Calculated properties

crystal; symmetry; case; method; result
In₃BiO₆; R3, rhombohedral; +2% strain applied along the [112̄0] axis; PBE; "c 14.90 Å; ρ 7.590 g/cc; average nearest-neighbour interatomic distance 2.190 Å; min. In–1NN distance 2.145 Å; d_max from In to its first coordination shell 2.337 Å; mean ε_trans -0.716 %"
NiFeCo; P3m1, trigonal; -; PBEsol; "ρ 9.015 g/cc; average nearest-neighbour interatomic distance 2.461 Å; lattice parameter a 2.461 Å; c 6.094 Å; average distance from the Fe site to its 12 nearest neighbors 2.474 Å"